Calculated properties

Task: estimate the r2SCAN result for a (10-12)-oriented surface of hexagonal Zr4SiC3 [No. 194] (outermost layer half a plane of Zr, subsurface C, Si, half a plane of Zr, ZrC, half a plane of Zr, Zr, 2 C, C, Si, Zr, half a plane of Zr and ZrC).
Answer: change in distance of the outermost Zr atoms from the slab midplane on relaxation -0.15 angstrom

Q: What does r2SCAN give for the (100) surface of AgSnO(PO4) [C2/c] (ending in O over O and AgSnOP)?
A: The change in distance of the outermost O atoms from the slab midplane on relaxation is -0.09 angstrom.

Q: What does r2SCAN give for a (011)-oriented surface of triclinic LiSrP3O9 [No. 2] (outermost layer Li, subsurface half a plane of O, SrO and O)?
A: The change in distance of the outermost Li atoms from the slab midplane on relaxation is -1.00 angstrom.

Task: estimate the r2SCAN result for a (110)-oriented surface of ullmannite-type PdSbS (outermost layer S, subsurface Pd2SbS).
Answer: change in distance of the outermost S atoms from the slab midplane on relaxation -0.05 angstrom

Q: What does r2SCAN give for a (010)-oriented surface of monoclinic BaPt2InSn [No. 11] (outermost layer BaPt2InSn, subsurface BaPt2InSn)?
A: The change in distance of the outermost Ba atoms from the slab midplane on relaxation is -0.03 angstrom, the change in distance of the outermost Pt atoms from the slab midplane on relaxation is -0.21 angstrom, the change in distance of the outermost In atoms from the slab midplane on relaxation is -0.01 angstrom and the change in distance of the outermost Sn atoms from the slab midplane on relaxation is 0.25 angstrom.

Q: What does r2SCAN give for a (10-11)-oriented surface of trigonal NiMnSe2 [No. 164] (outermost layer half a plane of Ni, subsurface Se)?
A: The change in distance of the outermost Ni atoms from the slab midplane on relaxation is -1.90 angstrom.

Task: estimate the r2SCAN result for a (010)-oriented surface of orthorhombic Y2Ir3Si5 [No. 72] (outermost layer Si, subsurface Ir).
Answer: change in distance of the outermost Si atoms from the slab midplane on relaxation -0.31 angstrom

Task: estimate the r2SCAN result for a (10-10)-oriented surface of trigonal MnCo3Al2 [No. 164] (outermost layer MnCo2Al, subsurface Co2Al2).
Answer: change in distance of the outermost Mn atoms from the slab midplane on relaxation 0.01 angstrom, change in distance of the outermost Co atoms from the slab midplane on relaxation -0.07 angstrom and change in distance of the outermost Al atoms from the slab midplane on relaxation -0.07 angstrom

Q: What does r2SCAN give for a (100)-oriented surface of orthorhombic Cu2AuGa [No. 59] (outermost layer Cu2AuGa, subsurface Cu2AuGa)?
A: The change in distance of the outermost Cu atoms from the slab midplane on relaxation is -0.03 angstrom, the change in distance of the outermost Au atoms from the slab midplane on relaxation is 0.03 angstrom and the change in distance of the outermost Ga atoms from the slab midplane on relaxation is 0.14 angstrom.

Task: estimate the r2SCAN result for a (100)-oriented surface of cubic HoAuPb [No. 216] (outermost layer half a plane of Au, subsurface HoPb).
Answer: change in distance of the outermost Au atoms from the slab midplane on relaxation -0.51 angstrom

Q: What does r2SCAN give for a (001)-oriented surface of tetragonal Hf3Ge [No. 86] (outermost layer Ge (out of HfGe), subsurface Hf (out of HfGe), Hf, 2 Hf, Hf and HfGe)?
A: The change in distance of the outermost Ge atoms from the slab midplane on relaxation is 0.00 angstrom.

Task: estimate the r2SCAN result for the (11-2) surface of MgAu4Al [C2/m] (ending in MgAu4Al over MgAu4Al).
Answer: change in distance of the outermost Al atoms from the slab midplane on relaxation -0.06 angstrom and change in distance of the outermost Mg atoms from the slab midplane on relaxation 0.07 angstrom